First-principles data

Within HSEsol, MoNi in Pmma, No. 51 (at the lattice parameters of MoIr) (remark: without LO-TO splitting) is found to have an ω_max(Γ) of 181 cm-1.
Within rVV10, TeOCl2 in Pca21, No. 29 (remark: without LO-TO splitting) is found to have an ω_max(Γ) of 638 cm-1.
Within MACE-MPA-0 (machine-learned potential), Cs2AsOF5 in I4mm, No. 107 (remark: without LO-TO splitting) is found to have an ω_max(Γ) of 811 cm-1.
Nb6Cu3Ag in Amm2, No. 38 (biaxial ε∥ = -2.25%, (010) plane) was studied in PBEsol (remark: without LO-TO splitting), where its ω_max(Γ) equals 266 cm-1.
Within PBEsol, W4GeSi7 in Pmm2, No. 25 (remark: without LO-TO splitting) is found to have an ω_max(Γ) of 454 cm-1.
KCd2InSe4 in I-42m, No. 121 (biaxial ε∥ = +3%, (001) plane) was studied in HSE06 (remark: doubtful: it relaxed to a cell whose proportions differ from the given one's by over 8%; without LO-TO splitting), where its ω_max(Γ) equals 215 cm-1.
InBSb2 in P-4m2, No. 115 (uniaxially strained by +2% along [100]) was studied in PBEsol (remark: without LO-TO splitting), where its ω_max(Γ) equals 487 cm-1.
Within r²SCAN, BaAu2SiTe3Se in P1 (-0.8% uniaxial strain along [100]) (remark: without LO-TO splitting) is found to have an ω_max(Γ) of 385 cm-1.
Rb3GaP2O8 in C2/m was studied in r²SCAN (remark: without LO-TO splitting), where its ω_max(Γ) equals 1112 cm-1.
Within WC, SrAlO3 in Pm-3m, No. 221 ([110]–[001] shear strain: +3%) (remark: without LO-TO splitting) is found to have an ω_max(Γ) of 667 cm-1.
Within MACE-MPA-0 (machine-learned potential), CsO3 in P21, No. 4 (at the lattice parameters of RbO3) (remark: doubtful: it relaxed to a cell whose proportions differ from the given one's by over 8%; without LO-TO splitting) is found to have an ω_max(Γ) of 955 cm-1.
ZnMoN2 in P63/mmc, No. 194 (ε_biax = +1.5% in the (10-10) plane, all other strains zero) was studied in r²SCAN (remark: without LO-TO splitting), where its ω_max(Γ) equals 712 cm-1.